DFT results

Crystal & Space group & Functional & States at the Fermi level per eV per atom of its element (Ti 3d) & States at the Fermi level per eV per atom of its element (In 5s) & States at the Fermi level per eV per atom of its element (In 5p) & States at the Fermi level per eV per atom of its element (Al 3p) \\
\hline
Ti$_5$In$_2$Al & No. 139 & r2SCAN meta-GGA & 1.05 & 0.038 & 0.30 & 0.20 \\